According to DFT-PBEsol, Ni on Pt's site at the 1/2⟨110⟩ 60° dislocation in Pt in Fm-3m (Burgers vector 1/2⟨110⟩, line along ⟨110⟩, glide plane (111), one defect per 8.3 Å of line) has a distance from Ni to its nearest atom (in the bulk) of 2.73 Å, a Löwdin charge of Ni (in the bulk) of 0.40 e and a Hirshfeld moment of Ni (in the bulk) of 0.61 μB.

At the DFT (r2SCAN) level, an Ni atom dissolved interstitially in amorphous GeO$_2$ (q = +2, average of the lowest-energy sites of the cells) (remark: this method missed its lab check; a learned potential made the glass) shows a distance from Ni to its nearest atom of 1.98 Å.

According to DFT (r2SCAN), an extra Ni atom in amorphous Zr2Al2O7 (charge +1, mean over cells' lowest sites) (remark: this method missed its lab check; a learned potential made the glass) has a distance from Ni to its nearest atom of 1.96 Å.